Simulation summary

Fe7Ge4 [P-6m2] by r²SCAN -> calculated energy band gap 0.0 eV
LaZr$_2$Zn$_9$ intermetallic [R$\bar{3}$m] by r²SCAN -> calculated energy band gap 0.0 eV
Na4CuAgAs2 [C2/m] by r²SCAN -> calculated energy band gap 1.0 eV
palladium chromium oxide PdCrO$_4$ [Cmmm] by HSE06 -> calculated energy band gap 1.5 eV
Nd3UO6Cl3 [P63/m] by HSE06 (remark: 4f levels left out) -> calculated energy band gap 3.0 eV
C$_5$H$_{12}$ClNO [P2$_1$/c] by HSE06 -> calculated energy band gap 5.9 eV
C$_{12}$H$_{18}$Cl$_4$N$_2$ [P$\bar{1}$] by HSE06 -> calculated energy band gap 4.9 eV
potassium neodymium samarium selenide K$_3$NdSm$_2$Se$_6$ [C2/m] by HSE06 (remark: 4f levels left out) -> calculated energy band gap 2.6 eV
Mg$_2$Ag$_6$Ga$_3$ intermetallic [P$\bar{1}$] by r²SCAN -> calculated energy band gap 0.0 eV
C$_{10}$H$_9$NO$_4$ [P$\bar{1}$] by HSE06 -> calculated energy band gap 3.1 eV
sodium strontium chloride NaSr$_3$Cl$_7$ [Cmcm] by HSE06 -> calculated energy band gap 6.0 eV
thallium manganese hafnium sulfide TlMnHfS$_3$ [Cmcm] by HSE06 -> calculated energy band gap 0.0 eV